Q: What does transition-state theory on ωB97M-V//r2SCAN+rVV10 give for the reaction AsH2C(CH3)3(g) + CH3* → AsHC(CH3)3* + CH4(g) (exchange with a surface group; the molecule's H atom bonds to the surface group's C atom, and the rest of the molecule stays on the surface) at a surface Al atom on otherwise adsorbate-free AlAs(110) surface (a neighbouring As bears H, 1.36 nm² cell) (remark: not checked against measurements)?
A: The log10 of the rate constant of crossing the barrier in s⁻¹ (from the adsorbed state, 400 °C) is 2.5, the log10 of the rate constant of crossing the barrier in s⁻¹ (from the adsorbed state, 550 °C) is 4.3 and the log10 of the rate constant of crossing the barrier in s⁻¹ (from the adsorbed state, 700 °C) is 5.6.

Task: estimate the PBE0-D3(BJ)/SMD//B3LYP-D4 result for Sn silicate Sn-O scission by H2O2(aq) (cluster model SnF3-OSi(OH)3, no O-O scission) (3 further explicit waters, etchant at 1 mol/L, a path on which the metal first binds the new group) (remark: this method missed its lab check; the metal has fewer neighbors than in many solids, so may react far more easily than its film; the metal may hold too few waters; ωB97M-V's barriers on metals are below measured ones; forms with a further bridge, which can be much lower, were left out).
Answer: Gibbs energy barrier at 25 °C (largest rise from the reactants or any minimum reached first) 71.0 kJ/mol and log10 of the Eyring rate per bond in s⁻¹ (25 °C, 1 mol/L of etchant) 0.4

Task: estimate the DFT (r2SCAN) result for SiC [F-43m] (in compression along [110], other stresses relaxed) (remark: past the first instability in r2SCAN).
Answer: strain energy (at 14% compressive strain) 411.9 meV/atom, strain energy (at 16% compressive strain) 557.9 meV/atom, strain energy (at 18% compressive strain) 727.9 meV/atom, strain energy (at 20% compressive strain) 916.8 meV/atom, strain energy (at 20.8% compressive strain) 998.9 meV/atom and strain energy (at 22% compressive strain) 1112.6 meV/atom

Q: What does r2SCAN with a full core hole give for an O atom (neighbours Ga at 1.83 Å (which has 4 O), Ga at 1.90 Å (3 O), Zn at 1.99 Å (4 O); 3.01 Å from the defect) at an O vacancy (charge 0; the missing O was bonded to 2 Ga and 1 Zn; nearest metals Ga at 1.6 Å, Ga at 1.8 Å, Zn at 2.5 Å, Ga at 3.0 Å and Ga at 3.3 Å) in Ga-Zn-O in the amorphous phase (Ga:Zn at. ratio 5:1) (remark: such values missed their lab check; a learned potential made the glass)?
A: The shift of the onset of the O K-edge absorption (relative to the same atom without the defect) is -0.56 eV and the shift of the centroid of the O K-edge absorption (relative to the same atom without the defect) is 0.07 eV.

Task: estimate the ωB97X-D3(BJ) result for an intermediate of the gas-phase ligand exchange TiCpCl3 + Al(CH3)3 → Ti(CH3)Cl3 + Al(CH3)2Cp (singlet, with both the old and the new bonds).
Answer: entropy at 298 K and 1 bar relative to the separated reactants -203.8 J/(mol K), Ti-Al distance (additional bond between the two reactants) 2.72 Å, Ti-Al Mayer bond order (additional bond between the two reactants) 0.27, Ti-C distance (additional bond between the two reactants) 2.47 Å, Ti-C Mayer bond order (additional bond between the two reactants) 0.47 and total Hirshfeld charge on the first reactant's atoms -0.09 e

Task: estimate the PBEsol ΔSCF on r2SCAN+rVV10 geometries result for a Cl atom (in Cl2HSi; bonded to Si, and to Cu of the surface) of reacted SiHCl3 (split into Cl2HSi (on Cu and O) and Cl (on Cu)) on bare Cu2O(111) (coverage 0.81 per nm²) (remark: its lab check passed, but had no case like this; another termination may be more stable; the surface is metastable, as it has a lower form; includes a rearrangement of the slab; other products may be lower).
Answer: core-level Cl 2p3/2 binding energy (from the vacuum level of the adsorbate-free surface, calibrated to one measured line) 205.63 eV

Q: What does HSE06 on r2SCAN geometries give for an O atom (bonded to 1 In, 1 Ga and 1 Zn; 3.40 Å from the defect) at an O vacancy holding one H (charge -1; as H on metal; the missing O was bonded to 1 Ga and 2 Zn; nearest metals Zn at 1.6 Å, Ga at 1.6 Å, Zn at 2.6 Å, Zn at 2.7 Å and Zn at 3.4 Å) in amorphous oxide with a metal composition of In:Ga:Zn = 2:1:1 (remark: such values missed their lab check; a learned potential made the glass; it may ionize in a larger cell; metals trap two of the electrons, and in HSE06 such forms are almost never as stable as charge +1)?
A: The quadrupole coupling C_Q of ¹⁷O is -3.43 MHz.

Task: estimate the r2SCAN+rVV10 result for β-Si3N4(10-10) with 4.5 NH2 and 4.5 NH per nm², after adsorbing 0.8 HCl per nm² (1.32 nm² cell).
Answer: mean Bader charge before the modification (surface N bonded to 1 H of the added atoms) -1.57 e and mean Bader charge after the modification (surface N bonded to 1 H of the added atoms) -1.50 e

Task: estimate the DFT (r2SCAN) result for an O atom (bonded to 3 In; to 4 In without the defect; 3.25 Å from the defect) at interstitial H (charge +1; as a hydroxyl; nearest metals In at 2.7 Å, In at 2.7 Å, In at 2.8 Å, Ga at 3.1 Å and In at 3.5 Å) in amorphous In-Ga oxide (In:Ga = 3:1) (remark: such values missed their lab check; a learned potential made the glass).
Answer: quadrupole coupling C_Q of ¹⁷O 4.09 MHz and field-gradient asymmetry η 0.21

Q: What does TASK give for N on O's site near the interface of amorphous HfO2 on amorphous InGaZn4O7 (0.7 Å into the amorphous HfO2 from interface 2, at a site bonded to 3 Hf) (remark: one site in one model; a metastable level in HSE06; includes a wider rearrangement of the stack; not converged with the cell's size; its depth differs with its charge; the same calculation in HSE06 missed its lab check)?
A: The transition level above valence band of amorphous InGaZn4O7 (+3/+2) is 1.79 eV.

Task: estimate the DFT-PBEsol result for a 5-atom In cluster on bare InP(110) (unreacted with the surface) (remark: the same calculation in r2SCAN+rVV10 missed its lab check; the flat form isn't level).
Answer: energy of the heaped or upright form less the flat-lying form 0.54 eV

Q: What does r2SCAN+rVV10 give for InMe3 adsorbed on GaN(10-10), with one NH2 on each top Ga and one H on each top N (coverage 1.01 per nm², intact)?
A: The net Bader charge on the adsorbate is -0.09 e and the vacuum level shift on adsorption is 0.78 eV.

Task: estimate the RPBE on r2SCAN geometries result for V migration by the vacancy mechanism in IrSi [Pnma] (on Ir's site, paired with a vacancy of Ir, axes b < a < c) (remark: the same calculation in r2SCAN missed its lab check; an upper bound).
Answer: activation energy of diffusion at a fixed vacancy concentration 2.75 eV

Q: What does DD-r2SCAN give for the complex formed by substitutional Sb and substitutional Te in diamond cubic Si [Fd-3m] (in its lowest form at each charge)?
A: The lowest principal value of the elastic dipole (positive if it expands the crystal) (charge 0) is 12.3 eV, the middle principal value of the elastic dipole (positive if it expands the crystal) (charge 0) is 12.3 eV and the highest principal value of the elastic dipole (positive if it expands the crystal) (charge 0) is 16.8 eV.

Task: estimate the DFT (r2SCAN) result for the complex formed by a F-on-O substitution and a Fe-on-Ga substitution in beta-Ga2O3 [C2/m] (in its lowest form at each charge) (remark: the pair may not be bound; the supercell may bias an open shell's anisotropy; not checked against measurements).
Answer: lowest principal value of the elastic dipole (positive if it expands the crystal) (charge +2, Fermi level at the valence band top) -2.9 eV, middle principal value of the elastic dipole (positive if it expands the crystal) (charge +2, Fermi level at the valence band top) 0.7 eV and highest principal value of the elastic dipole (positive if it expands the crystal) (charge +2, Fermi level at the valence band top) 6.0 eV

Q: What does hybrid DFT (HSE06) give for Pd on Ga's site in zinc-blende GaP [F-43m] (net spin 2 μB at charge +1 and 3 μB at charge 0) (remark: the spin is unsure; such energies were too low in their lab check)?
A: The vertical emission energy if radiative (electron capture at charge +1) is 1.99 eV, the vertical photoionization energy (electron release from charge 0) is 2.21 eV and the vertical photoionization energy (hole release from charge +1) is 0.27 eV.

Q: What does LAK with a full core hole on r2SCAN geometries give for an O atom (neighbours Ga at 1.82 Å (which has 4 O), Ga at 1.88 Å (4 O), Zn at 1.99 Å (4 O)) in Ga-Zn-O in the amorphous phase (Ga:Zn at. ratio 2:1) (defect-free, quenched sample 6, 1 eV broadening, energy scale calibrated to ZnO's measured peak) (remark: not checked against measurements; a learned potential made the glass)?
A: The peak cross-section of the O K-edge absorption (1st of 3 peaks) is 1.29 Mb, the peak cross-section of the O K-edge absorption (2nd of 3 peaks) is 0.76 Mb and the peak cross-section of the O K-edge absorption (3rd of 3 peaks) is 0.65 Mb.

Q: What does DFT (r2SCAN) give for one impact of a neutral 25 eV Cl atom on bare (111) face of Cu (incident along the normal, aimed at a point 0.1 Å from the highest Cu atom, on a line that passes 0.10 Å from Cu at the top and 1.36 Å from Cu 2.1 Å below the top, slab at 0 K, at the moment of the greatest force on the projectile) (remark: not checked against measurements; one trajectory, not a mean)?
A: The potential energy (relative to the slab at rest and the projectile far away) is 15.81 eV.

Task: estimate the LAK on r2SCAN geometries result for an O atom (bonded to 2 Ga and 2 Zn; 2.92 Å from the defect) at an O vacancy holding two H (charge +2; as one H on metal and a hydroxyl; the missing O was bonded to 3 Ga and 1 Zn; nearest metals Ga at 1.8 Å, Ga at 2.0 Å, Ga at 2.4 Å, Zn at 2.7 Å and Ga at 3.5 Å) in amorphous oxide with a metal composition of In:Ga:Zn = 1:4:1 (remark: such values missed their lab check; a learned potential made the glass).
Answer: quadrupole coupling C_Q of ¹⁷O 2.85 MHz

Task: estimate the DFT (r2SCAN) result for polar orthorhombic (Pca21) ZrO2 with Ba on 3.12% of the cation sites and Nb on 6.25% of the cation sites (stress-free, one quasi-random Zr29Nb2BaO64 cell, uniform polarization reversal with the polar and spacer layers swapping roles) (remark: the same calculation in r2SCAN+rVV10 missed its lab check; real films switch at far lower fields).
Answer: intrinsic coercive field from the path's steepest slope (forward) 7.9 MV/cm and intrinsic coercive field from the path's steepest slope (backward) 7.3 MV/cm

Q: What does DFT (r2SCAN) give for the complex formed by an Ag-on-Zn substitution and a Mg-on-Zn substitution in wurtzite ZnO (charge -1, atom: O with 1 Mg at 1.91 Å, 2 Zn at 1.91 Å and 1 Ag at 2.28 Å, 1.9 Å from the defect)?
A: The Bader charge of O (ground state) is -1.33 e and the change in the Bader charge of O (from the perfect crystal) is -0.06 e.

Task: estimate the r2SCAN+rVV10 result for one He atom in a-SiOCN (11 at.% H, Si40O40N18C10H14 supercell) (at one cell's bottleneck, in a ring of 8 Si, 2 C, 1 N and 5 O atoms, centred 2.14 Å from the nearest atom of the undisturbed glass, closest contact He to H 2.19 Å, at the transition state) (remark: the glass is a bond-switching model).
Answer: harmonic wavenumber of the guest with the glass held still (highest mode) 460 cm-1 and harmonic wavenumber of the guest with the glass held still (2nd highest mode) 140 cm-1

Q: What does rev-vdW-DF2 give for one N atom adsorbed on bare NiSi(010) (Pnma, b < a and b < c) (remark: not checked against measurements; the thin slab distorts; the surface is metastable, as it has a lower form)?
A: The adsorption energy from the free atom (negative if bound) is -6.173 eV.

Task: estimate the DD-PBE0 on HSE06 geometries result for the complex formed by a C-on-O substitution and a W-on-Hf substitution in HfZrO4 [Pc] (polar orthorhombic phase, Hf and Zr in alternate (001) planes, charge +1, spin 1/2, on the O site with 2 Hf and 1 Zr at a mean 2.11 Å, about C1 symmetry, nucleus: O with 2 Hf at 2.03 to 2.17 Å and 1 Zr at 2.15 Å, 2.7 Å from the atom with the most spin) (remark: this charge is never the stable one).
Answer: isotropic ¹⁷O hyperfine coupling a -9.20 MHz, axial ¹⁷O hyperfine coupling b (A∥ = a + 2b) -3.98 MHz, quadrupole coupling eQVzz/h of ¹⁷O 1.76 MHz and net spin on the atom (in its Voronoi cell) 0.024 electrons

Task: estimate the DD-PBE0 on HSE06 geometries result for the complex formed by a Ge-on-Al substitution and a N vacancy in wurtzite AlN (charge +1, spin 1/2, about Cs symmetry, nucleus: Al with 3 N at 1.86 to 1.89 Å, 3.11 Å from the atom with the most spin, mean of 2 alike).
Answer: quadrupole coupling eQVzz/h of ²⁷Al 13.5 MHz and net spin on the atom (in its Voronoi cell) 0.142 electrons

Task: estimate the RPBE//rev-vdW-DF2 result for the decomposition of SiCl4* to SiCl3* + Cl* over silicon-terminated tetragonal WSi2(112) with preadsorbed nitrogen (7.2 atoms/nm²) (1.24 nm² cell) (remark: the barrier may be too high, as the path starts above the reactants' lowest state; the saddle has no imaginary mode on a rigid slab; the surface itself rearranges; the layer rearranges into a higher form than its reference, and a lower one may exist).
Answer: energy of the transition state relative to the gas-phase reactant 1.96 eV

Q: What does DLPNO-CCSD(T)/CBS//B3LYP-D4 plus ωB97M-V/SMD solvation give for the aqueous-phase oxidation of GeH2(OH)-SiH3 (a cluster representing SiGe) at the Ge-Si bond by the ClO⁻ ion (3 further explicit waters, etchant at 1 mol/L, multistep oxidation) (remark: this method missed its lab check; the change with temperature is unreliable; only the oxidant's O transfer was searched, and its Cl transfer may be much faster; ωB97M-V's barriers for Ge and SiGe are far above those from measured etch rates)?
A: The log10 of the Eyring rate per bond in s⁻¹ (80 °C, 1 mol/L of etchant) is 3.6.

Task: estimate the LAK ΔSCF on r2SCAN geometries result for a Ga atom (with a share of the trapped electrons; neighbours O at 1.88, 1.97 and 2.03 Å; nearest metal Ga at 2.52 Å; 1.51 Å from the defect) at an O vacancy with one H 2.2 Å away (charge -1; as H on metal; the missing O was bonded to 3 Ga; the metals nearest to the vacant site are Ga at 1.5 Å, Ga at 1.6 Å, Ga at 2.2 Å, In at 3.2 Å and Ga at 3.4 Å) in In-Ga-O in the amorphous phase (In:Ga at. ratio 1:5) (remark: not checked against measurements; a learned potential made the glass; metals trap two of the electrons, and in HSE06 such forms are almost never as stable as charge +1; without the cell's charged background, about 0.2 eV higher per unit of positive charge).
Answer: core-level Ga 2p binding-energy shift (relative to its element's mean in the defect-free film) -0.37 eV

Task: estimate the rev-vdW-DF2//r2SCAN+rVV10 result for SiMe3Cl adsorbed on bare tetragonal SrTiO3(001), TiO2-ended (coverage 0.83 per nm², reacted: split into SiC3H9 (on O and Ti) and Cl (on Ti), 1 Si-Cl bond opened) (remark: not checked against measurements; the real surface's reconstruction is left out; other products may be lower).
Answer: reactive adsorption energy from the gas (negative if exothermic) -1.79 eV

Task: estimate the DFT (r2SCAN) result for an O atom (bonded to 1 In, 1 Ga and 1 Zn; 3.36 Å from the defect) at an O vacancy (charge 0; the missing O was bonded to 3 In and 1 Zn; nearest metals In at 1.9 Å, In at 2.2 Å, Zn at 2.5 Å, In at 2.6 Å and Ga at 3.2 Å) in amorphous oxide with a metal composition of In:Ga:Zn = 4:1:1 (remark: such values missed their lab check; a learned potential made the glass).
Answer: quadrupole coupling C_Q of ¹⁷O 4.60 MHz and field-gradient asymmetry η 0.41

Q: What does ωB97M(2) with measured sublimation enthalpies give for the reaction WCl5(g) + 5/2 H2(g) → W(s) + 5 HCl(g) (remark: the same calculation in ωB97M-V missed its lab check)?
A: The reaction enthalpy at 298 K is 0.24 eV.

Q: What does DD-RSH-CAM give for an Ir-on-Cd substitution in zinc blende CdTe [F-43m] (remark: spin-orbit coupling matters here, and is left out; less sure for a partly filled d or f shell; a charge may not be stable)?
A: The transition level above valence band (+2/0) is 0.19 eV and the transition level below conduction band (+2/0) is 1.78 eV.